Calculated properties

At the DFT-HSE06 level, an atomically thin sheet of Cl₂Mg (+0.5% equibiaxial in-plane strain) shows an electron affinity of 1.79 eV.
At the DFT-r2SCAN level, an atomically thin sheet of Se₃Zr (+2.4% equibiaxial in-plane strain) shows an electron affinity of 4.59 eV.
At the DFT (LDA) level, an atomically thin sheet of InTe shows an electron affinity of 3.98 eV.
At the DFT-r2SCAN level, an atomically thin sheet of Br₃In₂P₃Si₂ (remark: doubtful) shows an electron affinity of 4.04 eV.
At the DFT-HSE06 level, an atomically thin sheet of BiInSnTe₄ (remark: doubtful) shows an electron affinity of 4.78 eV.
At the mTASK level, an atomically thin sheet of BiGeScTe₄ (+1.5% equibiaxial in-plane strain) (remark: doubtful) shows an electron affinity of 4.84 eV.
At the optB88-vdW level, an atomically thin sheet of BiGeSbSe₄ shows an electron affinity of 4.82 eV.
According to HSE06@PBE, an atomically thin sheet of AlSe (-1% equibiaxial in-plane strain) has an electron affinity of 3.55 eV.
At the DFT (LDA) level, an atomically thin sheet of HfS₆Sn₂ shows an electron affinity of 5.92 eV.
At the DFT-r2SCAN level, a sheet of Sb4S3Se3 (+4% biaxial strain in its plane) (remark: doubtful) shows an electron affinity of 4.81 eV.
According to DFT-HSE06, a sheet of GeBiSbTe4 (+3.6% biaxial strain in its plane) (remark: doubtful) has an electron affinity of 5.39 eV.
According to WC, an atomically thin sheet of S₂W (+0.5% equibiaxial in-plane strain) has an electron affinity of 3.81 eV.
According to DFT-r2SCAN, an atomically thin sheet of Br₂Cd has an electron affinity of 3.70 eV.
According to DFT (LDA), a sheet of NbSe2Cl2 (+2% uniaxial strain in its plane, at right angles to a shortest lattice vector, other dimensions held) has an electron affinity of 4.39 eV.
At the TPSS level, an atomically thin sheet of S₃Sb₂ (-1.6% uniaxial strain along the shortest lattice vector) shows an electron affinity of 3.92 eV.
According to PBEsol+D3(BJ), an atomically thin sheet of Ga₃Se₄Te₂Tl₃ (remark: doubtful) has an electron affinity of 4.40 eV.
At the DFT-PBEsol level, an atomically thin sheet of PbSe₂Sn (remark: doubtful) shows an electron affinity of 4.16 eV.
At the HSE06@PBE level, an atomically thin sheet of InSbSiTe₄ (remark: doubtful) shows an electron affinity of 4.19 eV.
At the LAK level, an atomically thin sheet of B₃GaN₂P₂ (remark: doubtful) shows an electron affinity of 3.34 eV.
At the DFT-PBEsol level, an atomically thin sheet of BiClO shows an electron affinity of 4.64 eV.
At the optB86b-vdW level, an atomically thin sheet of MoS₃SeW (in-plane uniaxial ε = +2%, ⊥ shortest lattice translation) (remark: doubtful) shows an electron affinity of 4.47 eV.
According to DFT-HSE06, an atomically thin sheet of SSeTi (uniaxially strained in-plane by +4%, normal to a shortest lattice vector, remaining dimensions unchanged) has an electron affinity of 5.25 eV.
At the DFT-PBEsol level, a sheet of InS shows an electron affinity of 4.48 eV.
According to HSE06@PBE, an atomically thin sheet of Ga₂InSe₂Te (in-plane uniaxial ε = +3%, ⊥ shortest lattice translation) (remark: doubtful) has an electron affinity of 3.91 eV.